Simulation summary

* reaction Sc(cyclo[C(CH2)CHCHCHCH])(MeCp)2* → Sc(MeCp)2* + cyclo[C(CH2)CHCHCHCH]* on Al/Sc-terminated Al3Sc(111): harmonic transition-state theory on RPBE//rev-vdW-DF2 (remark: a bond is so stretched that an adsorbate may be little more than its pieces; the path may rise further; the path may not begin at the reactant's pose; only an estimate, as no saddle converged) log10 of the rate constant of the forward reaction in s⁻¹ at 200 °C 13.0, log10 of the rate constant of the forward reaction in s⁻¹ at 300 °C 13.1, log10 of the rate constant of the forward reaction in s⁻¹ at 400 °C 13.1
* purple plague (Al2Au) (space group No. 225), r²SCAN geometry: HSE06 + Boltzmann transport with a constant mean free path (remark: not checked against measurements) transverse Lorentz-force magnetoresistance Δρ/ρ (mean over three axes, B × MFP = 100 T nm) 0.75 %, transverse Lorentz-force magnetoresistance Δρ/ρ (mean over three axes, B × MFP = 1000 T nm) 21 %, longitudinal Lorentz-force magnetoresistance Δρ/ρ0 (three-axis mean, B × mean free path = 100 T nm) 0.73 %, longitudinal Lorentz-force magnetoresistance Δρ/ρ0 (three-axis mean, B × mean free path = 1000 T nm) 17 %